Computed values

compound  system  method  remark  result
bare diamond(100), with symmetric dimers (2×1)  O atom (bonded to H and C; donating an H bond to O) of intact adsorbed acetylacetone (enol), coverage 0.99 per nm²  PBEsol ΔSCF on r²SCAN+rVV10 geometries  at best metastable, as a reacted form is lower  core-level O 1s binding energy (from the vacuum level of the adsorbate-free surface, calibrated to one measured line) 537.44 eV
hydroxylated monoclinic HfO2(-111) surface (2.3 terminal OH/nm², 2.3 bridging OH/nm²)  surface O atom (bonded to H and Hf, and to Sn of the adsorbate; 0.1 Å above the adsorbate-free surface's top heavy atom) beside intact adsorbed Sn(NMe2)4, coverage = 0.76/nm2  HSE06 ΔSCF on r²SCAN+rVV10 geometries  its lab check passed, but had no case like this; at best metastable, as a reacted form is lower  core-level O 1s binding energy (from the vacuum level of the adsorbate-free surface, calibrated to one measured line) 536.53 eV; core-level O 1s binding-energy shift (relative to the substrate's own line) 1.33 eV
OH-terminated anatase TiO2(001) (4.7 terminal OH nm⁻²)  O atom (bonded to Mo) of intact adsorbed MoOCl4, coverage = 0.78/nm2  PBEsol ΔSCF on r²SCAN+rVV10 geometries  its lab check passed, but had no case like this; the real surface's full reconstruction is left out; less sure, as electrons probably drifted into a level that the hole pulls down  core-level O 1s binding energy (from the vacuum level of the adsorbate-free surface, calibrated to one measured line) 537.46 eV; core-level O 1s binding-energy shift (relative to the substrate's own line) 1.77 eV
hydroxylated wurtzite ZnO(0001) (5.6 bridging OH/nm²)  surface O atom (bonded to H and Zn, and to Sn of the adsorbate; 0.7 Å above the adsorbate-free surface's top heavy atom) beside the adsorbed product of the step O-H* + Sn(OMe)4 → O-Sn(OMe)3* + MeOH, coverage = 0.92/nm2  HSE06 ΔSCF on r²SCAN+rVV10 geometries  its lab check passed, but had no case like this; the slab has an unscreened polarization field; the slab's own field lowers the top's lines by roughly 0.2 eV against the substrate's; the product may have lower forms  core-level O 1s binding energy (from the vacuum level of the adsorbate-free surface, calibrated to one measured line) 535.27 eV; core-level O 1s binding-energy shift (relative to the substrate's own line) 2.16 eV
amorphous SiO2 with 4.1 OH per nm²  surface O atom (bonded to Si, and to Mo of the adsorbate; 0.5 Å below the adsorbate-free surface's top heavy atom; one of 2 alike) beside the adsorbed product of the step O-H* + (O)2MoCl3* → (O)3MoCl2* + HCl (earlier: MoCl5 binds at O-H and loses Cl as HCl, then the grafted group loses Cl as HCl to another O-H), coverage 0.69 per nm²  PBEsol ΔSCF on r²SCAN+rVV10 geometries  its lab check passed, but had no case like this; one small patch, and a learned potential made the glass; the surface is metastable, as it has a lower form; the product may have lower forms  core-level O 1s binding energy (from the vacuum level of the adsorbate-free surface, calibrated to one measured line) 537.70 eV; core-level O 1s binding-energy shift (relative to the substrate's own line) -0.46 eV
uncovered (110) face of tantalum  O atom (bonded to 3 Ta of the surface; one of 3 alike) of reacted O3 (split into 3 × O (on Ta)), coverage = 0.81/nm2  PBEsol ΔSCF on r²SCAN+rVV10 geometries  other products may be lower  core-level O 1s binding energy (from the Fermi level, calibrated to one measured line) 530.75 eV
O(2×1)/Mo(110) with threefold-hollow adsorption at θ_O = 0.5  surface O atom (bonded to H and 2 Mo; donating an H bond to O; 0.5 Å above the adsorbate-free surface's top heavy atom) beside reacted BuPO3H2 (split into C4H10O3P (on Mo) and H (on O)), coverage = 0.55/nm2  r²SCAN ΔSCF on r²SCAN+rVV10 geometries  its lab check passed, but had no case like this; other products may be lower  core-level O 1s binding energy (from the Fermi level, calibrated to one measured line) 531.02 eV
bare monoclinic ZrO2(-111)  surface O atom (bonded to 2 Zr, and to Ta of the adsorbate; 0.1 Å above the adsorbate-free surface's top heavy atom) beside reacted Ta(NtBu)(NEt2)3 (split into C12H29N3Ta (on O and Zr) and C4H10N (on Zr)), coverage 0.56 per nm²  PBEsol ΔSCF on r²SCAN+rVV10 geometries  its lab check passed, but had no case like this; other products may be lower  core-level O 1s binding energy (from the vacuum level of the adsorbate-free surface, calibrated to one measured line) 536.11 eV; core-level O 1s binding-energy shift (relative to the substrate's own line) 0.77 eV